Computed values

According to SOGGA, W substituting for Zr (site 3 of 5) in ScZr12Zn3 [P4/mmm] (1 in 24) (remark: doubtful: it includes the strain energy of another functional's geometry) has a substitution energy of 1.01 eV.
At the r²SCAN level, Ag_{Zn} in tetragonal RuCu3Zn4 [No. 123] (1 out of 16) shows a substitution energy of 0.73 eV.
At the AM05 level, Bi_{Te} in cubic ordered Mg0.25Cd0.75Te [No. 215] (1 out of 16) (remark: doubtful: it includes the strain energy of another functional's geometry) shows a substitution energy of 2.17 eV.
At the r²SCAN level, Zr_{Sc} in rhombohedral Sc2Hf2Co3 [No. 166] (1 out of 8) shows a substitution energy of 0.19 eV.
According to r²SCAN, Ge_{Si} in tetragonal SrRhCoSi2 [No. 119] (1 out of 10) has a substitution energy of 0.28 eV.
At the MACE-MPA-0 (machine-learned potential) level, C substituting for N (site 2 of 4) in InGa3Al2N6 [Pmm2] (1 in 12) shows a substitution energy of 2.74 eV.
At the r²SCAN+rVV10+SOC level, Au_{Pb} (site 4 of 7) in monoclinic Pb7S3SeTe3 [No. 8] (1 out of 21) (remark: doubtful: it includes the strain energy of another functional's geometry) shows a substitution energy of 2.05 eV.
According to HSE, Ga_{Si} (site 2 of 3) in trigonal VSiC2 [No. 156] (1 out of 12) (remark: doubtful: it includes the strain energy of another functional's geometry) has a substitution energy of 1.31 eV.
According to SG4, Hf_{La} (site 3 of 5) in tetragonal ordered La3In0.75Ga0.25 [No. 123] (1 out of 24) (remark: doubtful: it includes the strain energy of another functional's geometry) has a substitution energy of 0.85 eV.
According to PET-OMat-S (machine-learned potential), Zr_{Hf} (site 2 of 2) in tetragonal Hf3TaRu4 [No. 123] (1 out of 12) has a substitution energy of 0.29 eV.
According to rVV10, Mn_{In} (3-fold site) in rhombohedral In3Se4 [No. 166] (1 out of 12) has a substitution energy of 0.58 eV.
According to AM05, Te_{Cl} in rhombohedral Na3InCl6 [No. 148] (1 out of 18) (remark: doubtful: it includes the strain energy of another functional's geometry) has a substitution energy of 3.02 eV.